DFT results

When Co substituting for Ti (Co_{Ti}) in anatase titania (space group I41/amd, #141) (charge +1, spin 1, about Cs symmetry) is calculated with DD-PBE0 on HSE06 geometries (remark: a lower, rearranged state exists), the integrated spin density summed over all Co sites is 0.93 electrons, the integrated spin density summed over all O sites is 1.09 electrons and the integrated spin density summed over all Ti sites is -0.02 electrons.